Within HSE06 hybrid DFT, platinum incorporated on the gallium sublattice in GaP (gallium monophosphide) (charge +1, spin 1, about Cs symmetry, nucleus: P with 4 Ga at 2.35 to 2.36 Å, 5.96 Å from the atom with the most spin, mean of 2 alike) (remark: the ground state is unsure; the isotropic part lacks core polarization) is found to have an isotropic ³¹P hyperfine coupling constant of 16.8 MHz and a dipolar ³¹P hyperfine coupling T (A∥ = A_iso + 2T) of 7.37 MHz.
Silicon incorporated on the phosphorus sublattice in InP (indium monophosphide) (charge 0, spin 1/2, about Cs symmetry, nucleus: P with 4 In at 2.55 to 2.57 Å, 4.16 Å from the atom with the most spin) was studied in HSE06 hybrid DFT (remark: sensitive to the k-mesh; the isotropic part lacks core polarization), where its isotropic ³¹P hyperfine coupling constant equals 9.32 MHz and its dipolar ³¹P hyperfine coupling T (A∥ = A_iso + 2T) equals 10.7 MHz.
A fluorine–phosphorus defect pair (F_O–P_Si) in zircon-type hafnium(IV) silicate (charge -1, spin 1/2, about C1 symmetry, nucleus: P with 3 O at 1.66 to 1.78 Å and 1 Si at 2.45 Å, part of the defect and with the most spin) was studied in r²SCAN on HSE06 geometries (remark: this charge is never the stable one; the isotropic part lacks core polarization), where its isotropic ³¹P hyperfine coupling constant equals 1795 MHz and its dipolar ³¹P hyperfine coupling T (A∥ = A_iso + 2T) equals 184 MHz.